First-principles data

Y3Rh4Hg (11-23) (R-3m) by r²SCAN -> surface energy γ 1.48 J m⁻²
Ni2(TeO3)Cl2 (001) (P2_1/m) by r2SCAN+U+rVV10 -> surface energy γ 0.41 J m⁻²
Fe8Co2Si (C2/m), (010) surface by r²SCAN -> surface energy γ 2.48 J m⁻²
CaAuP (10-11) (P6_3/mmc) by r²SCAN -> surface energy γ 0.89 J m⁻²
Hf2CuSi4 (010) (Cmcm) by r2SCAN+rVV10 -> surface energy γ 2.06 J m⁻²
spinel CdIn2S4 (311) by r²SCAN (remark: may be polar) -> surface energy γ 0.64 J m⁻²
LaBO3 (210) (Pnma) by r2SCAN+rVV10 -> surface energy γ 1.02 J m⁻²
Sc4HfN5 (010) (Immm) by r²SCAN -> surface energy γ 1.46 J m⁻²